r2SCAN+rVV10, averaged at 300 K gives NiCr2Se2S2 [C2/m] a mean hole effective mass mh* of 0.68 m_0. r2SCAN+rVV10, averaged at 300 K gives tetragonal Na₂SrSbH [P4/mbm] a mean hole effective mass mh* of 0.37 m_0. r2SCAN+rVV10, averaged at 300 K gives monoclinic RbAg₂CuTe₂ [C2/m] a mean hole effective mass mh* of 0.47 m_0. r2SCAN+rVV10, averaged at 300 K predicts that monoclinic Na₂Tl₂P₂S₆ [C2/m] has a mean hole effective mass mh* of 0.92 m_0. a calculation of effective masses (r2SCAN on HSE06's structure, without spin-orbit coupling) predicts that double perovskite barium lutetium tantalate has a mean hole effective mass mh* of 1.82 m_0, an electron density-of-states effective mass of 2.41 m_0, a smallest principal value of the conduction-band effective mass tensor of 0.66 m_0, a heaviest principal electron mass of 0.66 m_0, an energy separation to the next conduction band at the CBM of 0.00 eV and a DOS effective mass md* for holes of 5.76 m_0. a calculation of effective masses (r2SCAN on HSE06's structure, without spin-orbit coupling) gives orthorhombic MgCdSn₂O₆ [Amm2] a mean hole effective mass mh* of 3.62 m_0, an electron density-of-states effective mass of 0.23 m_0, a smallest principal value of the conduction-band effective mass tensor of 0.22 m_0, a heaviest principal electron mass of 0.24 m_0, an energy separation to the next conduction band at the CBM of 3.49 eV and a DOS effective mass md* for holes of 8.21 m_0. r2SCAN+rVV10, averaged at 300 K predicts that tetragonal Tl₅S₂I [I4/mcm] has a mean hole effective mass mh* of 0.43 m_0. r2SCAN, averaged at 300 K predicts that orthorhombic GeAsP [Pmc2₁] has a mean hole effective mass mh* of 0.70 m_0. a calculation of effective masses (r2SCAN on HSE06's structure, without spin-orbit coupling) predicts that ZnWO4 [P2/c] has a mean hole effective mass mh* of 2.25 m_0, an electron density-of-states effective mass of 1.60 m_0, a smallest principal value of the conduction-band effective mass tensor of 1.11 m_0, a heaviest principal electron mass of 3.54 m_0, an energy separation to the next conduction band at the CBM of 0.89 eV and a DOS effective mass md* for holes of 7.37 m_0. r2SCAN, averaged at 300 K predicts that orthorhombic BiAuO₂ [Cmcm] has a mean hole effective mass mh* of 1.05 m_0. r2SCAN+rVV10, averaged at 300 K gives trigonal GeSiCl [P3̄m1] a mean hole effective mass mh* of 0.54 m_0. r2SCAN, averaged at 300 K gives Li3BiO4 [P42/mnm] a mean hole effective mass mh* of 3.78 m_0. r2SCAN, averaged at 300 K gives tetragonal Ca₂MnCdSb₂F₂ [P4̄m2] a mean hole effective mass mh* of 0.36 m_0. r2SCAN+rVV10, averaged at 300 K predicts that tetragonal LiHg₂GaSe₄ [I4̄] has a mean hole effective mass mh* of 0.84 m_0. r2SCAN, averaged at 300 K predicts that CaCN2 [R-3m] has a mean hole effective mass mh* of 1.066 m_0. a calculation of effective masses (r2SCAN on HSE06's structure, without spin-orbit coupling) predicts that monoclinic LiMg₃GaO₅ [Cm] has a mean hole effective mass mh* of 2.72 m_0, an electron density-of-states effective mass of 0.40 m_0, a smallest principal value of the conduction-band effective mass tensor of 0.39 m_0, a heaviest principal electron mass of 0.43 m_0, an energy separation to the next conduction band at the CBM of 4.88 eV and a DOS effective mass md* for holes of 14.48 m_0. r2SCAN, averaged at 300 K gives monoclinic strontium dialuminate [C2/c] a mean hole effective mass mh* of 2.07 m_0. r2SCAN+rVV10, averaged at 300 K gives ZrIBr [Pnma] a mean hole effective mass mh* of 1.031 m_0. r2SCAN+rVV10, averaged at 300 K gives trigonal manganese tribromide [P3₁] a mean hole effective mass mh* of 1.37 m_0. a calculation of effective masses (r2SCAN on HSE06's structure, without spin-orbit coupling) predicts that orthorhombic Cu₃AsS₄ [Pmn2₁] has a mean hole effective mass mh* of 1.08 m_0, an electron density-of-states effective mass of 0.17 m_0, a smallest principal value of the conduction-band effective mass tensor of 0.18 m_0, a heaviest principal electron mass of 0.21 m_0, an energy separation to the next conduction band at the CBM of 0.42 eV and a DOS effective mass md* for holes of 1.25 m_0. r2SCAN, averaged at 300 K predicts that Ag2SrGeS4 [I222] has a mean hole effective mass mh* of 0.46 m_0. r2SCAN+rVV10, averaged at 300 K gives CdZn(OH)4 [P-3m1] a mean hole effective mass mh* of 1.27 m_0. r2SCAN+rVV10, averaged at 300 K gives trigonal GaAsBr [P3̄m1] a mean hole effective mass mh* of 0.63 m_0. r2SCAN, averaged at 300 K gives sulvanite-type copper tantalum sulfide a mean hole effective mass mh* of 0.99 m_0. r2SCAN+rVV10, averaged at 300 K gives orthorhombic YBiO₂Br₂ [Pmma] a mean hole effective mass mh* of 1.08 m_0. r2SCAN+rVV10, averaged at 300 K gives Ca3Ga2N4 [C2/c] a mean hole effective mass mh* of 0.78 m_0. r2SCAN+rVV10, averaged at 300 K gives monoclinic niobium oxide dibromide [C2] a mean hole effective mass mh* of 7.50 m_0. r2SCAN+rVV10, averaged at 300 K gives orthorhombic Zr₂Pt₃AgSb₃ [Imm2] a mean hole effective mass mh* of 0.35 m_0. r2SCAN+rVV10, averaged at 300 K predicts that Ba3N2H4 [R-3m] has a mean hole effective mass mh* of 1.94 m_0. r2SCAN+rVV10, averaged at 300 K gives trigonal SnTa₂O₆ [P3̄1m] a mean hole effective mass mh* of 0.65 m_0. r2SCAN+rVV10, averaged at 300 K gives RbMnAs [P4/nmm] a mean hole effective mass mh* of 0.83 m_0. r2SCAN+rVV10, averaged at 300 K predicts that α-mercurous molybdate has a mean hole effective mass mh* of 0.88 m_0.